DFT results

| compound | space group | case | functional | remark | result |
|---|---|---|---|---|---|
| cubic PdSe₂ (010) surface | No. 205 | 6.3 Å thick layer | PBE | - | electronic DOS in a window of about ±0.2 eV centered on the Fermi energy 0.247 states/eV per atom |
| monoclinic Mg₃S₈Zn₅ | No. 6 | neutral Mg vacancy defect (VMg) (site 3 of 3), 32-atom simulation cell | r²SCAN | - | computed energy gap between occupied and unoccupied states 0.144 eV |
| monoclinic HfSi₈Ti₂W | No. 6 | neutral Ti vacancy defect (VTi) (site 1 of 2), 24-atom simulation cell | LDA | - | electronic DOS in a window of about ±0.4 eV centered on the Fermi energy 0.312 states/eV per atom |
| Ag | - | (0001)-cut slab, film thickness ~14 Å | vdW-DF-C09 | - | work function φ 4.55 eV |
| trigonal FeNiPt (112̄0) surface | No. 156 | 6.6 Å thick layer | PBEsol | - | specific surface energy 2.33 J m⁻² |
| cubic CeLaMg₂ (110) surface | No. 225 | 5.4 Å thick layer | PBEsol | - | maximum local spin moment 0.624 μ_B; electronic DOS in a window of about ±0.2 eV centered on the Fermi energy 3.015 states/eV per atom; spin polarization ratio near the Fermi energy 49.92 % |
| rhombohedral MgSSe₄Zn₄ | No. 160 | Bi replacing Zn (BiZn) (site 2 of 4), 1 of 12 replaced | PBE | - | total spin moment per cell 1 μ_B; maximum local spin moment 0.412 μ_B |
| fcc In | - | neutral H in an interstitial position (Hᵢ), supercell size: 27 atoms, reference: pure elements | PBE | - | formation energy E_f 0.82 eV |
| fluorite-type NiSi₂ | - | - | PBEsol | - | electronic DOS in a window of about ±0.4 eV centered on the Fermi energy 0.288 states/eV per atom |
| monoclinic Mo₃Te₈V | No. 6 | - | LDA | - | electronic DOS in a window of about ±0.4 eV centered on the Fermi energy 0.403 states/eV per atom |
| orthorhombic Ag₂CuSb (100) surface | No. 31 | 9.2 Å thick layer | r²SCAN | doubtful: it includes the strain energy of another functional's geometry | specific surface energy 0.52 J m⁻² |
| YSc2InN4 | I-4m2 | Zr substituting for Sc (site 2 of 2), 1 in 8 | PBE | - | ΔE_sub 0.29 eV |
| InAlO3 | P63/mmc | (10-10) surface, 8.5 Å film | PBEsol | - | EA 4.40 eV |
| HfZrN2 | I41/amd | (001) surface, 4.6 Å film | r²SCAN | - | electronic DOS in a window of about ±0.2 eV centered on the Fermi energy 0.498 states/eV per atom |
| orthorhombic AlAs₂In | No. 46 | neutral Al antisite on the As site (AlAs) (next to 1 Al and 3 In), supercell size: 32 atoms, reference: pure elements | PBEsol | doubtful: it includes the strain energy of another functional's geometry | formation energy E_f 2.48 eV |
| 2H-BaCoO₃ | No. 194 | neutral Co vacancy defect (VCo), 30-atom simulation cell | r²SCAN | - | electronic DOS in a window of about ±0.4 eV centered on the Fermi energy 0.382 states/eV per atom; spin polarization ratio near the Fermi energy -98.70 %; total spin moment per cell 8.996 μ_B; maximum local spin moment 1.385 μ_B |
| cubic CoTi (110) surface | No. 221 | 4.1 Å thick layer | r²SCAN | doubtful | net magnetic moment μ 0.03 μB per atom |
| cubic HgY | No. 221 | neutral native Hg interstitial (Hgᵢ), 32-atom simulation cell | r²SCAN | - | max. displacement of host atoms 1.288 angstrom |
| rhombohedral AlInN₂ (112̄0) surface | No. 160 | 8.2 Å thick layer | PBEsol | - | ionization potential 5.19 eV |
| rhombohedral Cd₅S₃Se₂ | No. 160 | In replacing Cd (InCd) (site 1 of 5), 6.67% In doping | TPSS | doubtful: the moment doesn't fit the electron count, so bands are partly filled on this k-mesh | total spin moment per cell 0.706 μ_B; maximum local spin moment 0.111 μ_B |
| monoclinic As₂Ga₃O₁₂P | No. 5 | - | PBEsol | - | G_VRH 22.35 GPa; polycrystalline Young's modulus (Hill) 55.26 GPa; highest phonon frequency at q = 0 for the cell used in the calculation 1113 1/cm; ΔH_mix relative to GaPO₄ (P3121) and GaAsO₄ (P3121) 1.157 meV per atom; Poisson's ratio (Hill) 0.236; speed of sound (longitudinal, polycrystalline) 4.043 km s⁻¹ |
| trigonal C₅Si₄Sn | No. 156 | - | PET-OMat-S (machine-learned potential) | - | single-crystal elastic constant C44 135.9 GPa |
| zinc-blende AlP | F-43m | Te substituting for P, 1 in 16 | rSCAN | doubtful | total spin moment per cell 0.110 μ_B; maximum local spin moment 0.002 μ_B |
| trigonal CaCd₂P₂ (112̄0) surface | No. 164 | 6.4 Å thick layer | r²SCAN | - | specific surface energy 0.89 J m⁻² |